DFT results

Task: estimate the LAK on r2SCAN geometries result for a Zn atom (bonded to 4 O at 1.94 to 2.11 Å) in amorphous phase of In-Ga-Zn-O with 1:3:6 cation stoichiometry (sample 8, generated by quenching, no defect introduced) (remark: such values missed their lab check; a learned potential made the glass).
Answer: ⁶⁷Zn quadrupole coupling constant (C_Q) -24.2 MHz

Task: estimate the r2SCAN with semicore states result for a Zn atom (bonded to 5 O at 1.89 to 2.40 Å) in In-Zn-O in the amorphous phase (In:Zn at. ratio 1:2) (sample 4, generated by quenching, no defect introduced) (remark: such values missed their lab check; a learned potential made the glass).
Answer: ⁶⁷Zn quadrupole coupling constant (C_Q) -29.4 MHz

Q: What does r2SCAN with semicore states give for a Zn atom (bonded to 4 O at 1.94 to 2.04 Å) in Ga-Zn-O in the amorphous phase (Ga:Zn at. ratio 1:5) (sample 5, generated by quenching, no defect introduced) (remark: such values missed their lab check; a learned potential made the glass)?
A: The ⁶⁷Zn quadrupole coupling constant (C_Q) is 20.7 MHz.

Q: What does r2SCAN give for a Zn atom (bonded to 3 O; to 4 O without the defect; 1.80 Å from the defect) at an O vacancy (charge 0; the missing O was bonded to 4 Zn; nearest metals Zn at 1.7 Å, Zn at 1.8 Å, Zn at 1.9 Å, Zn at 2.1 Å and Zn at 3.2 Å) in In-Zn-O in the amorphous phase (In:Zn at. ratio 1:5) (remark: such values missed their lab check; a learned potential made the glass; it may ionize in a larger cell)?
A: The ⁶⁷Zn quadrupole coupling constant (C_Q) is -9.1 MHz and the EFG asymmetry parameter η is 0.52.

Task: estimate the r2SCAN result for a Zn atom (neighbours O at 1.96, 2.00 and 2.02 Å; H at 1.65 Å; nearest metal Zn at 2.93 Å; 1.65 Å from the defect) at interstitial H (charge -1; as H on metal; nearest metals Zn at 1.7 Å, Zn at 1.7 Å, Zn at 3.2 Å, Ga at 3.3 Å and Ga at 3.3 Å) in Ga-Zn-O in the amorphous phase (Ga:Zn at. ratio 1:1) (remark: such values missed their lab check; a learned potential made the glass; usually not the lowest form at this charge).
Answer: ⁶⁷Zn quadrupole coupling constant (C_Q) 15.3 MHz and EFG asymmetry parameter η 0.49

Q: What does HSE06 on r2SCAN geometries give for a Zn atom (bonded to 4 O; 3.82 Å from the defect) at an O vacancy (charge 0; the missing O was bonded to 2 Ga and 2 Zn; nearest metals Ga at 1.5 Å, Zn at 1.5 Å, Ga at 1.9 Å, Zn at 2.9 Å and Ga at 3.5 Å) in amorphous Ga-Zn oxide (Ga:Zn = 1:2) (remark: such values missed their lab check; a learned potential made the glass)?
A: The ⁶⁷Zn quadrupole coupling constant (C_Q) is 14.9 MHz.

Q: What does r2SCAN give for a Zn atom (bonded to 5 O; 3.98 Å from the defect) at an O vacancy with one H 2.2 Å away (charge -1; as H on metal; the missing O was bonded to 1 In and 3 Zn; the metals nearest to the vacant site are Zn at 1.6 Å, In at 1.9 Å, Zn at 2.1 Å, Zn at 2.2 Å and Zn at 3.2 Å) in In-Zn-O in the amorphous phase (In:Zn at. ratio 1:3) (remark: such values missed their lab check; a learned potential made the glass; the structure isn't a minimum in HSE06; it may ionize in a larger cell; metals trap two of the electrons, and in HSE06 such forms are almost never as stable as charge +1)?
A: The ⁶⁷Zn quadrupole coupling constant (C_Q) is 17.3 MHz and the EFG asymmetry parameter η is 0.39.

Task: estimate the r2SCAN with semicore states result for a Zn atom (bonded to 4 O at 1.93 to 2.10 Å) in amorphous phase of In-Ga-Zn-O with 2:1:3 cation stoichiometry (sample 3, generated by quenching, no defect introduced) (remark: such values missed their lab check; a learned potential made the glass).
Answer: ⁶⁷Zn quadrupole coupling constant (C_Q) 18.3 MHz